Calculated properties

Calculations on niobium impurity atoms dissolved in Ta2C (tantalum hemicarbide) (No. 164) (rich limits from the elemental reference phases or the onset of spontaneous vacancy formation, neglecting secondary compound phases) with PBEsol on r2SCAN geometries (remark: not checked against measurements; a lower, disordered structure isn't counted; this route is in doubt) yield an equilibrium activation energy of diffusion as an interstitial, from its most stable site (Ta-rich) of 10.57 eV and an equilibrium activation energy of diffusion as an interstitial, from its most stable site (C-rich) of 11.57 eV.

Calculations on dissolved Ti in Ni2Si (Pnma) (rich limits set by the pure elements or spontaneous vacancies, ignoring other compounds) with RPBE on r2SCAN geometries (remark: not checked against measurements; this route is in doubt) yield an equilibrium activation energy of diffusion as an interstitial, from its most stable site (Ni-rich) of 4.86 eV and an equilibrium activation energy of diffusion as an interstitial, from its most stable site (Si-rich) of 4.42 eV.

With r2SCAN, we obtain for rhodium impurity atoms dissolved in TaC (tantalum carbide) (No. 225) (rich limits from the elemental reference phases or the onset of spontaneous vacancy formation, neglecting secondary compound phases) (remark: not checked against measurements) an equilibrium activation energy of diffusion as an interstitial, from its most stable site (Ta-rich) of 6.98 eV and an equilibrium activation energy of diffusion as an interstitial, from its most stable site (C-rich) of 7.61 eV.

Calculations on nickel impurity atoms dissolved in Ta (tantalum) (No. 136) with PBEsol on r2SCAN geometries (remark: the same calculation in r2SCAN missed its lab check; this route is in doubt) yield an equilibrium activation energy of diffusion as an interstitial, from its most stable site of 2.86 eV.